Task: estimate the MS2 result for tetragonal BaSr<sub>2</sub>Mg in P4mm (remark: doubtful: it includes the strain energy of another functional's geometry).
Answer: formation energy -0.02 eV per atom

Q: What does PET-MAD-S 1.6 (machine-learned potential) give for tetragonal BaCa<sub>2</sub>PSb in P4mm?
A: The formation energy is -1.24 eV per atom.

Q: What does PBEsol give for rhombohedral Ga<sub>3</sub>Al<sub>4</sub>P<sub>6</sub>As in R3m?
A: The formation energy is -0.49 eV per atom.

Task: estimate the MACE-MPA-0 (machine-learned potential) result for tetragonal Ru<sub>2</sub>Ni in I4/mmm.
Answer: formation energy 0.14 eV per atom

Q: What does PBEsol give for In3BAsSb3 in R3m?
A: The formation energy is 0.20 eV per atom.

Task: estimate the SCAN result for tetragonal W<sub>2</sub>InSi<sub>3</sub> in P4mm.
Answer: formation energy 0.03 eV per atom

Q: What does HSE06 give for trigonal TaNb<sub>2</sub>S<sub>2</sub>Se<sub>4</sub> in P3m1 (remark: doubtful: it includes the strain energy of another functional's geometry)?
A: The formation energy is -0.98 eV per atom.

Task: estimate the r2SCAN result for trigonal SrRuIrSe<sub>6</sub> in P312.
Answer: formation energy -0.56 eV per atom

Q: What does PBEsol give for tetragonal LiLa<sub>2</sub>AuO<sub>2</sub>S<sub>2</sub> in P-4m2?
A: The formation energy is -2.25 eV per atom.

Task: estimate the HSE06 result for tetragonal Ni<sub>4</sub>AuIn<sub>3</sub> in P4/mmm (remark: doubtful: it includes the strain energy of another functional's geometry).
Answer: formation energy -0.16 eV per atom

Task: estimate the HSE06 result for tetragonal Y<sub>3</sub>RuAu<sub>2</sub> in P4/mmm.
Answer: formation energy -0.78 eV per atom

Q: What does r2SCAN give for trigonal MgZn<sub>5</sub>S<sub>6</sub> in P3m1?
A: The formation energy is -1.10 eV per atom.

Task: estimate the revTPSS result for cubic W<sub>3</sub>Mo<sub>5</sub> in Im-3m (remark: doubtful: it includes the strain energy of another functional's geometry).
Answer: formation energy 0.00 eV per atom

Q: What does LDA give for orthorhombic MgCd<sub>2</sub>Zn<sub>3</sub>S<sub>6</sub> in Pmm2 (remark: doubtful: it includes the strain energy of another functional's geometry)?
A: The formation energy is -0.87 eV per atom.

Q: What does AM05 give for BaAu3Si in I4mm?
A: The formation energy is -0.52 eV per atom.

Q: What does MACE-MPA-0 (machine-learned potential) give for A15 Ti<sub>3</sub>Au?
A: The formation energy is -0.36 eV per atom.

Q: What does PBEsol give for Ti2Sn3C5 in P3m1?
A: The formation energy is 0.38 eV per atom.

Q: What does optB86b-vdW give for tetragonal Ti<sub>2</sub>Zn<sub>2</sub>NiCuAl<sub>2</sub> in P-4m2?
A: The formation energy is -0.31 eV per atom.

Q: What does SG4 give for tetragonal Rb<sub>2</sub>LiIrCl<sub>6</sub> in I4/m?
A: The formation energy is -1.30 eV per atom.

Q: What does PBEsol give for Rh2PdSn in I4/mmm?
A: The formation energy is -0.31 eV per atom.

Task: estimate the r2SCAN result for orthorhombic MgCd<sub>2</sub>HgSe<sub>4</sub> in Pmm2.
Answer: formation energy -0.81 eV per atom

Q: What does LDA give for trigonal Cu<sub>2</sub>AuIn<sub>2</sub> in P3m1?
A: The formation energy is -0.04 eV per atom.

Q: What does r2SCAN+rVV10+SOC give for tetragonal MgZnC<sub>4</sub>N<sub>4</sub>S<sub>4</sub> in I-4 (remark: doubtful: it relaxed to a cell whose proportions differ from the given one's by over 8%)?
A: The formation energy is -0.21 eV per atom.

Q: What does HSE06 give for hexagonal Cd<sub>2</sub>MnSe<sub>3</sub> in P6<sub>3</sub>mc (remark: not the ground state)?
A: The formation energy is -0.86 eV per atom.